First-principles data

TiZrGe2Si2 (space group F222, No. 22) | r2SCAN | atomic volume 16.2 Å³/atom